{"formula": "Al₃Os", "sg": "P4₂/mnm, #136", "xc": "r2SCAN", "magnetic moment per atom [Bohr magnetons per atom]": 0.00}
{"formula": "stillwellite-type LaSiBO₅", "sg": "P3₁, #144", "xc": "r2SCAN", "bulk modulus B0 [GPa]": 149}